DFT results

Q: What does r2SCAN+rVV10 give for BaAgVS4 (space group P21/m)?
A: The heat of formation is -1.20 eV/atom.

Q: What does r2SCAN give for monoclinic SnIr3Te5 (space group No. 10)?
A: The main component V_zz of the EFG tensor at Sn is 27.9 ×10²¹ V/m² and the EFG asymmetry (Sn) is 0.10.